DFT results

cubic TiSe2 (Fd-3m, #227)
functional: vdW-DF3-opt2
formation energy per atom: -1.1 eV/atom

Ag2CdGeTeS3 (P1)
functional: PBEsol
formation energy per atom: -0.3 eV/atom

monoclinic Ag3I2ClBr6 (C2/m, #12)
functional: r²SCAN+D3(BJ)
remark: doubtful: it includes the strain energy of another functional's geometry
formation energy per atom: -0.4 eV/atom

orthorhombic La2Rh2Au (Cmmm, #65)
functional: r²SCAN+SOC
remark: doubtful: it includes the strain energy of another functional's geometry
formation energy per atom: -0.8 eV/atom